{"formula": "monoclinic ZrO2", "sg": "P21/c", "case": "F on O's site next to Y on Zr's site, charge -1, spin 1/2, on the O site with 3 Zr at a mean 2.09 Å, about C1 symmetry, nucleus: Zr with 7 O at 2.05 to 2.30 Å, 3.31 Å from the atom with the most spin", "xc": "PBEsol on HSE06 geometries", "remark": "not checked against measurements", "quadrupole coupling eQVzz/h of ⁹¹Zr [MHz]": -20.5}